Computed values

We ran r²SCAN+rVV10 on AuKH2Cl8 (P-1, no. 2) and found that its density-of-states mass md* for holes is 4.5 m₀, its NV (300 K) is 2.4e+20 cm^-3 and its energy separation between the two highest valence bands is 0.22 eV.

When IrBr3 (C2/m, no. 12) is calculated with r²SCAN+rVV10, the density-of-states mass md* for holes is 1.8 m₀, the NV (300 K) is 6.2e+19 cm^-3 and the energy separation between the two highest valence bands is 0.14 eV.